{"formula": "monoclinic NbWN₂Cl₂", "sg": "#8", "case": "biaxially strained by +1.2% in the (100) plane", "xc": "vdW-DF-C09", "volume [Å³/atom]": 15}